Computed values

## the reaction HCOOH* → COOH* + H* on Ir(211) precovered with 1.8 CH2CHCH2 per nm², 1.09 nm² cell
rev-vdW-DF2 results
remark: not checked against measurements
reaction energy for separately adsorbed reactants and products: -0.92 eV

## MgF<sub>2</sub> (110), ligand transfer F* + SiBr4 → Br* + SiFBr3, which hands Br to a top Mg atom (originally bonded to 5 F), surface area of 1.58 nm² per cell
rev-vdW-DF2//r²SCAN+rVV10 results
remark: not checked against measurements; the ligand ends on another atom
reaction energy from the most strongly bound state found to the separated products: 0.83 eV

## Pt(CH<sub>3</sub>)(CO)<sub>2</sub>* → Pt(CH<sub>3</sub>)(CO)* + CO* on Pt(111)
r²SCAN+rVV10//rev-vdW-DF2 results
remark: this method puts whole depositions too far uphill; a ligand is bound by another atom than usual
reaction energy for separately adsorbed reactants and products: -0.32 eV

## SiH<sub>3</sub>CH<sub>3</sub>* → CH<sub>3</sub>* + SiH<sub>3</sub>* step on Si-terminated NbSi<sub>2</sub>(10-12) already holding 3.9 N(CH<sub>3</sub>)<sub>2</sub>* per nm², in-plane cell area 1.53 nm²
optB88-vdW//rev-vdW-DF2 results
remark: not checked against measurements; an adsorbed state may be short-lived
reaction energy for separately adsorbed reactants and products: 0.04 eV

## hydroxylated anatase TiO2(001), with 4.7 terminal OH per nm², reaction O-H* + SiH2Cl2 → O-SiH2Cl* + HCl (first ligand exchange), 1.28 nm² cell
r²SCAN+rVV10 results
remark: not checked against measurements
ΔE<sub>rxn</sub> from the separated reactants to the separated products, at the most favourable site found: -0.30 eV

## a-SiCN:H with 21 at.% H (modeled as Si<sub>46</sub>N<sub>32</sub>C<sub>26</sub>H<sub>28</sub>), reaction Si-N + H2 → Si-H + H-N of one molecule with one Si-N bond, at a typical 1.79 Å bond making Si–N–Si angles of 115° and 124°, target Si bonded to 4 N, leaving N to 3 Si
PBE0-D3(BJ) on r²SCAN+rVV10 geometries results
remark: the same calculation in r2SCAN+rVV10 missed its lab check on reaction energies; the glass is a bond-switching model; this glass's gap and easiest reactions may be those of defects
energy of reaction from the separated gas molecule and glass, negative when energetically favored: 1.20 eV

## otherwise H-terminated (110) face of diamond, reaction CH3* → CH2* + H* (decomposition of an adsorbed fragment; the group's H moves to a surface C atom that is bonded to its site) at two bonded surface atoms (C-CH3 and bare C), in-plane supercell area of 1.07 nm²
r²SCAN+rVV10 results
remark: not checked against measurements
reaction energy ΔE: -0.01 eV

## reaction Al(Me-amd)I* → AlI* + Me-amd* on Al-terminated Ni2Al3(10-11), Me-amd: N,N'-dimethylacetamidinate
optB88-vdW//rev-vdW-DF2 results
remark: this method puts whole depositions too far uphill
reaction energy for separately adsorbed reactants and products: 0.11 eV

## amorphous ZrO2, reaction Zr-O + H2S → Zr-SH + H-O of one molecule with one Zr-O bond, mean over 3 typical bonds
r²SCAN+rVV10 results
remark: this method missed its lab check on reaction energies; a learned potential made the glass; the search is unsure in glasses with a metal; many such bonds gave no path; at some sites the attacked bond doesn't fully break
energy of reaction from the separated gas molecule and glass, negative when energetically favored: 1.26 eV

## hydrogen-covered germanium (001)-2×1 surface with its in-plane lattice parameter changed by −1.5%, reaction H* + H* → H2(g) (recombinative desorption) at neighbouring atoms of two dimers in one row (Ge-H and Ge-H), A = 2.48 nm² per surface cell
HSE06-D3(BJ)//r²SCAN+rVV10 with a ωB97M-V cluster correction results
remark: not checked against measurements
net reaction energy to the desorbed, separated products: 1.79 eV

## bare AlN(10-10), etch step *AlBr + HBr(g) → *AlBr-Br + H (on 1 N), where Br is shared with Al (HBr splitting its H-Br bond; once the site has reacted with 1 HBr), 0.93 nm² cell
RPBE//r²SCAN+rVV10 results
remark: not checked against measurements; other bonds change too; the product isn't quite the equation's
reaction energy ΔE<sub>r</sub> (product relative to isolated reactants): -2.42 eV

## Si<sub>2</sub>H<sub>6</sub>* → 2 SiH<sub>3</sub>* on Si-terminated Mo<sub>3</sub>Si(110) with 3.7 N(CH<sub>3</sub>)<sub>2</sub>/nm² preadsorbed, in-plane cell area 1.35 nm²
r²SCAN+rVV10//rev-vdW-DF2 results
remark: not checked against measurements; the layer rearranges into a higher form than its reference, and a lower one may exist; an adsorbate has partly split; an adsorbed state may be short-lived; the search may have missed a lower arrangement of the layer
reaction energy for separately adsorbed reactants and products: 0.13 eV

## B/P co-doped amorphous silica (3 B and 2 P per 14 Si, Si<sub>28</sub>B<sub>6</sub>P<sub>4</sub>O<sub>75</sub> supercell), reaction P-O + H2S → P-SH + H-O of one molecule with one P-O bond, for cleavage of one typical 1.57 Å bond between the P under attack (bound to 4 O) and the departing O (bound to 1 P and 1 Si, bond angle 123°)
r²SCAN+rVV10 results
remark: this method missed its lab check on reaction energies; the glass is a bond-switching model
energy of reaction from the separated gas molecule and glass, negative when energetically favored: 0.60 eV

## amorphous Si4O5N2, reaction Si-O + H2 → Si-H + H-O of one molecule with one Si-O bond, at one 1.62 Å bond picked as typical, with the attacked Si bonded to 3 O and 1 N, and the leaving O to 2 Si at an angle of 124° to the bond
r²SCAN+rVV10 results
remark: this method missed its lab check on reaction energies; a learned potential made the glass; the attacked bond doesn't fully break
energy of reaction from the separated gas molecule and glass, negative when energetically favored: 2.01 eV

## α-cristobalite SiO2(101) with 4.9 single silanols per nm², reaction O-H* + Mg(EtCp)2 → O-Mg(EtCp)* + EtCpH (first ligand exchange), 1.63 nm² cell
r²SCAN+rVV10 results
remark: not checked against measurements
overall reaction energy ΔE (isolated reactants → isolated products): -0.24 eV
energy of the separated products relative to the separated reactants for the best site identified: -1.02 eV
pre-desorption reaction energy E<sub>rxn</sub> (vs. separated reactants): -1.43 eV
desorption energy of the gas-phase product: 1.19 eV

## the reaction CH2NH2* → CH2* + NH2* on Ni/Si-terminated NiSi(010) (axes b < a < c)
RPBE//rev-vdW-DF2 results
remark: not checked against measurements
reaction energy for separately adsorbed reactants and products: -0.45 eV

## ZnSnO<sub>3</sub> (amorphous), reaction Sn-O + HF → Sn-F + H-O of one molecule with one Sn-O bond, at one 2 Å bond chosen for a low-energy saddle point, where the Sn under attack has 5 O neighbours and the leaving O has 2 Sn and 1 Zn, its other bonds lying at 126° and 132° to this one
r²SCAN+rVV10 results
remark: this method missed its lab check on reaction energies; a learned potential made the glass; the search is unsure in glasses with a metal; the molecule falls apart with no barrier; the attacked bond doesn't fully break
energy of reaction from the separated gas molecule and glass, negative when energetically favored: -0.26 eV

## C<sub>2</sub>H<sub>4</sub>* dissociation to CH<sub>2</sub>CH* + H* at the (100) surface of rhodium
RPBE//rev-vdW-DF2 results
remark: not checked against measurements
reaction energy for separately adsorbed reactants and products: 0.02 eV

## otherwise clean Si0.5Ge0.5(001)-2×1, strained to the lattice of Si (−2.0%), reaction AlCl2* → AlCl* + Cl* (decomposition of an adsorbed fragment; the group's Cl moves to a surface Si atom that is two bonds from its site, and its Al atom bonds to a surface Si atom that is bonded to its site) at the two atoms of one dimer (Si-AlCl2 and Si-Cl), 2.36 nm² cell
RPBE//r²SCAN+rVV10 results
remark: not checked against measurements; one random arrangement of the alloy; the surface rearranged as it relaxed
energy change of the reaction: 0.03 eV
reaction energy for forming the product at the most favourable site found: -0.11 eV

## reaction Hf(CH<sub>3</sub>O)* + H* → Hf* + CH<sub>3</sub>OH* on Si-terminated HfSi(210) (axes b < c < a)
r²SCAN+rVV10//rev-vdW-DF2 results
remark: this method puts whole depositions too far uphill
reaction energy for separately adsorbed reactants and products: 1.70 eV

## the reaction Al(C2H5)2(EtCp)* → Al(C2H5)2* + (EtCp)* on Al/Ru-terminated RuAl(110)
r²SCAN+rVV10//rev-vdW-DF2 results
remark: this method puts whole depositions too far uphill; an adsorbate's ring lies on the surface, and has nearly left its metal; the slab's lower magnetic state isn't used
reaction energy for separately adsorbed reactants and products: -0.37 eV

## the reaction CH3CH(CH2)N* → CH3CH(CH)N* + H* on Co/Si-terminated CoSi2(110)
rev-vdW-DF2 results
remark: not checked against measurements
reaction energy for separately adsorbed reactants and products: 0.05 eV

## the reaction Al(EtCp)Cl2* → AlCl2* + (EtCp)* on Al-terminated NiAl(100)
r²SCAN+rVV10//rev-vdW-DF2 results
remark: this method puts whole depositions too far uphill; an adsorbate's ring lies on the surface, and has nearly left its metal
reaction energy for separately adsorbed reactants and products: -0.30 eV

## H/Si(111) at a coverage of one H on every top-layer Si atom, etch step (*Si)Ge(OH)3 + H(g) → *Si• + GeH(OH)3(g) (H• breaking the last Ge-Si back bond, from the Ge side), simulation cell of 1.15 nm²
RPBE//r²SCAN+rVV10 results
remark: not checked against measurements
overall reaction energy (isolated reactants to isolated products): -1.19 eV
energy change on forming the adsorbed products from the separated reactants: -1.05 eV
desorption energy of the gas-phase product: -0.14 eV

## La<sub>2</sub>Hf<sub>2</sub>O<sub>7</sub> (amorphous), reaction La-O + HF → La-F + H-O of one molecule with one La-O bond, mean value for 3 representative bonds
PBE0-D3(BJ) on r²SCAN+rVV10 geometries results
remark: the same calculation in r2SCAN+rVV10 missed its lab check on reaction energies; a learned potential made the glass; the search is unsure in glasses with a metal; at some sites the attacked bond doesn't fully break
energy of reaction from the separated gas molecule and glass, negative when energetically favored: -0.78 eV

## low-k organosilicate glass (SiCOH) with a 1:3 CH3:Si ratio (Si<sub>30</sub>C<sub>10</sub>O<sub>55</sub>H<sub>30</sub> supercell), reaction Si-O + HBr → Si-Br + H-O of one molecule with one Si-O bond, for one representative 1.61 Å Si–O bond, attacked Si coordinated by 4 O, leaving O by 2 Si, Si–O–Si angle 138°
rev-vdW-DF2 on r²SCAN+rVV10 geometries results
remark: the same calculation in r2SCAN+rVV10 missed its lab check on reaction energies; the glass is a bond-switching model
energy of reaction from the separated gas molecule and glass, negative when energetically favored: 1.22 eV

## amorphous Hf2Si2O5N2, reaction Si-O + NH3 → Si-NH2 + H-O of one molecule with one Si-O bond, lowest found in a search over such bonds
rev-vdW-DF2 on r²SCAN+rVV10 geometries results
remark: the same calculation in r2SCAN+rVV10 missed its lab check on reaction energies; a learned potential made the glass; the search is unsure in glasses with a metal
energy of reaction from the separated gas molecule and glass, negative when energetically favored: -0.19 eV

## amorphous SiO2 with one OH group to six Si (modelled as Si36O75H6), reaction Si-OH + CH3OH → Si-OCH3 + H2O of one molecule with one Si-OH bond, mean over 3 typical bonds
r²SCAN+rVV10 results
remark: this method missed its lab check on reaction energies; the glass is a bond-switching model
energy change on reaction (starting from the free gas and the empty glass, by-product lost to the gas phase, negative if energetically favoured): 0.10 eV

## reaction Zn(iPr-amd)(C2H5)* → Zn(iPr-amd)* + C2H5* on Co(0001), iPr-amd: N,N'-diisopropylacetamidinate
RPBE//rev-vdW-DF2 results
remark: this method puts whole depositions too far uphill
reaction energy for separately adsorbed reactants and products: 0.10 eV

## amorphous La2Si2O7, reaction Si-O + HCl → Si-Cl + H-O of one molecule with one Si-O bond, at one 1.69 Å bond picked as typical, with the attacked Si bonded to 4 O, and the leaving O to 2 Si and 1 La at angles of 90° and 135° to the bond
r²SCAN+rVV10 results
remark: this method missed its lab check on reaction energies; a learned potential made the glass; other bonds change too; the search is unsure in glasses with a metal; includes a lasting rearrangement of the glass
energy of reaction from the separated gas molecule and glass, negative when energetically favored: 2.62 eV

## surface step AlH<sub>2</sub>* + CuI* → AlH<sub>2</sub>I* + Cu* on the Al/Cu-terminated (101) surface of θ-CuAl<sub>2</sub>
r²SCAN+rVV10//rev-vdW-DF2 results
remark: this method puts whole depositions too far uphill
reaction energy for separately adsorbed reactants and products: 0.10 eV

## reaction Al(N(CH<sub>3</sub>)<sub>2</sub>)3F* → Al(N(CH<sub>3</sub>)<sub>2</sub>)2F* + N(CH<sub>3</sub>)<sub>2</sub>* on Al-terminated D023-ZrAl<sub>3</sub>(110)
rev-vdW-DF2 results
remark: this method puts whole depositions too far uphill
reaction energy for separately adsorbed reactants and products: -1.27 eV